## SiO2 on Si3N4, O vacancy (charge +2; 0.2 Å into the amorphous SiO2 from the interface; nearest its centre are Si at 1.6 Å, O at 1.8 Å and O at 1.8 Å) in a stack
PBEsol on HSE06 geometries results
remark: atoms' shifts narrowly missed their lab check; one small model of the interface; the defect has rebonded away from its first site
initial-state Si 2p XPS shift produced by the defect at a single atomic site 3.1 Å from its center: 1.26 eV
initial-state O 1s XPS shift produced by the defect at a single atomic site 3.2 Å from its center: 0.74 eV
initial-state O 1s XPS shift produced by the defect at a single atomic site 3.4 Å from its center: 0.74 eV
initial-state Si 2p XPS shift produced by the defect at a single atomic site 3.5 Å from its center: 1.13 eV
initial-state Si 2p XPS shift produced by the defect at a single atomic site 3.6 Å from its center: 1.43 eV

## (110)Si/SiO2 structure, interstitial H (charge -1; 0.3 Å into the Si from the interface; nearest its centre are H at 0.0 Å, Si at 1.6 Å and O at 2.3 Å) in a stack
PBEsol on HSE06 geometries results
remark: atoms' shifts narrowly missed their lab check; one small model of the interface
initial-state Si 2p XPS shift produced by the defect at a single atomic site 3.0 Å from its center: -0.27 eV
initial-state O 1s XPS shift produced by the defect at a single atomic site 3.1 Å from its center: -0.35 eV
initial-state Si 2p XPS shift produced by the defect at a single atomic site 3.2 Å from its center: -0.40 eV
initial-state O 1s XPS shift produced by the defect at a single atomic site 3.3 Å from its center: -0.33 eV
initial-state O 1s XPS shift produced by the defect at a single atomic site 3.5 Å from its center: -0.34 eV
initial-state Si 2p XPS shift produced by the defect at a single atomic site 3.7 Å from its center: -0.29 eV